Simulation summary

At the r2SCAN+rVV10 level, triclinic SrBi5O9 (P1) shows an elastic constant (C24) of 7.4 GPa, an elastic constant (C25) of -1.0 GPa, an elastic constant (C26) of 5.1 GPa, an elastic constant (C34) of 1.1 GPa, an elastic constant (C35) of 0.8 GPa and an elastic constant (C36) of -0.2 GPa. According to r²SCAN, tetragonal Y2MgZn4Ga3 (P-4m2) has a mean interband ε2 from 800 to 2500 nm of 29.